First-principles data

Calculations on a vanadium-for-Ti substitution in rutile (titania) with DD-RSH-CAM (remark: a charge may not be stable; this method missed its lab check) yield a highest stable defect charge state of 1 e and a lowest thermodynamically stable charge state of -3 e.
With r2SCAN, we obtain for a Ga atom (bonded to 4 O; 2.65 Å from the defect) at an O vacancy holding one H (charge -1; as H on metal; the missing O was bonded to 3 Ga; nearest metals Ga at 1.6 Å, Ga at 1.6 Å, Ga at 2.1 Å, Ga at 3.3 Å and Ga at 3.4 Å) in Ga₂O₃ in the amorphous state (remark: such values missed their lab check; a learned potential made the glass; metals trap two of the electrons, and in HSE06 such forms are almost never as stable as charge +1) a ⁷¹Ga QCC (C_Q) of -12.6 MHz and a η (EFG) of 0.53.
With B2GP-PLYP-D3(BJ)//ωB97X-D3(BJ), we obtain for the gas-phase dissociative ionization e⁻ + RuClBr2 → RuClBr⁺ + Br + 2 e⁻ (remark: not checked against measurements) a thermochemical threshold at 0 K of 11.47 eV.
With PBEsol, we obtain for o-HfO₂ (Pca2₁, polar) (monodomain (011) film at a biaxial strain of +3%, Voigt axes set with 1 on the long axis and 3 on the polarization vector counted from the fluorite structure) (remark: not checked against measurements) an elastic constant C11 of 185 GPa, an elastic constant C22 of 345 GPa, an elastic constant C33 of 346 GPa, an elastic constant C23 of 99 GPa, an elastic constant C13 of 35 GPa and an elastic constant C12 of 67 GPa.
Calculations on gaseous CH3Br (name: bromomethane) with CCSD(T)//ωB97X-D3(BJ) (remark: not checked against measurements) yield an adiabatic electron affinity EA_ad (anion fragments into a weakly bound complex) of 0.49 eV and an anion VDE (anion is a weakly bound complex of fragments) of 3.41 eV.
With HSE06 + Boltzmann transport with a constant mean free path, we obtain for rubidium hexabromoantimonate(IV) (Fm-3m, cubic) (r2SCAN-optimized geometry) (remark: the same calculation in r2SCAN missed its lab check; without dispersion, so weakly bound layers or chains may lie too far apart) an initial slope dρ_H/dB of the ordinary Hall resistivity at 295 K (negative if electron-like) of -5.70 ×10⁻¹⁰ m³/C.
With PBE0-D3(BJ)//ωB97X-D3(BJ), we obtain for the loss of C₂H₄ from Ru(C₂H₄)(CO)₄ to give Ru(CO)₄ in the gas phase (remark: not checked against measurements) a bond dissociation energy (BDE) at 0 K of 1.24 eV.
Calculations on the reaction Ru(tmm)(CO)3 → Ru(tmm)(CO)2* + CO* (Ru(tmm)(CO)3 = tricarbonyl(trimethylenemethane)ruthenium) at a full inhibitor layer of hexanethiol (bound by HexSH → C6H13S* + ½ H2; 6.1 per nm²), less one molecule per cell, on clean Cu(111) surface (A = 1.48 nm², P = 10 Pa) with transition-state theory on rev-vdW-DF2//r²SCAN+rVV10 (remark: not checked against measurements; an unconfirmed saddle; the inhibitors move aside, over an unknown barrier; with estimated vibrations) yield a log10 of the rate constant from the adsorbed state in s⁻¹ at 250 °C of -15.6.
With HSE06 on r²SCAN+rVV10 geometries, we obtain for ZrO₂ in the antipolar Pbca structure, dual-substituted on the cation sublattice with 3.12% Ca and 6.25% Ta (fully relaxed, single Zr₂₉Ta₂CaO₆₄ SQS) (remark: not checked against measurements) an energy of the highest filled state with respect to the polar Pca2_1 phase's, with the anions as the alignment reference of -0.09 eV and a CBM relative to the polar Pca21 phase's CBM, anion-aligned of -0.13 eV.
With CCSD(T)//ωB97X-D3(BJ), we obtain for gaseous ScBr3 (name: scandium tribromide) (remark: not checked against measurements) a vertical IP of 10.77 eV, an adiabatic ionisation potential (AIP) of 10.25 eV, an E(neutral) − E(anion) with both at the neutral equilibrium geometry of 1.73 eV, an EA_adiab of 1.96 eV and an anion VDE of 2.21 eV.
With one-shot HSE06 on r²SCAN+rVV10 orbitals and geometries, we obtain for a free-standing (100) film of 6 cation layers cut from monoclinic (P21/c) Hf0.5Zr0.5O2 (Hf and Zr in alternate planes, with 2 HCl taken up on each face per 27 Å² cell) (remark: not checked against measurements; sensitive to the arrangement of H) an ionisation energy change ΔIE from the bare film (bulk band-edge reference, two-face average) of 0.80 eV.
With ωB97M-V/C-PCM//B3LYP-D4, we obtain for the aqueous reaction H2O + H14OSi9 (SMILES O[Si]12[SiH2][SiH]3[SiH2][SiH]([SiH2][SiH]1[SiH2]3)[SiH2]2) → H16O2Si9 (SMILES O[Si]1(O)[SiH2][SiH]2[SiH2][SiH2][SiH2][SiH]([SiH2]2)[SiH2]1) (purely implicit solvation in pure water, undissociated molecules at 1 M) (remark: checked against only a few measurements) a Δ_rG(25 °C) of -78.6 kJ mol⁻¹.
With rev-vdW-DF2, we obtain for decomposition of adsorbed CHCOH to adsorbed COH and adsorbed CH on the Rh(111) surface (remark: not checked against measurements) a ΔE_r (each adsorbed species calculated separately) of -0.57 eV.
Calculations on CH₂NH₂* dissociation to CH₂* + NH₂* on Al₃Ti(110)-Al with optB88-vdW//rev-vdW-DF2 (remark: not checked against measurements) yield a ΔE_r (each adsorbed species calculated separately) of -0.82 eV.
With ωB97M-V//ωB97X-D3(BJ), we obtain for O⁻ formation from gaseous SbOBr₃ by electron-induced ion-pair dissociation, leaving SbBr₃⁺ (remark: not checked against measurements) a thermochemical threshold at 0 K of 10.52 eV.
With r²SCAN+rVV10, we obtain for wurtzite GaN with 16.7% Ca and 16.7% Ge on the cation sublattice (zero stress, single Ga₃₂Ca₈Ge₈N₄₈ SQS, homogeneous polarization switching via the nonpolar h-BN-like phase) a V‡ per cation site of 23.48 Å³, an axial ratio c/a of the saddle-point configuration of 1.351 and a calculated band gap (at the transition state) of 1.09 eV.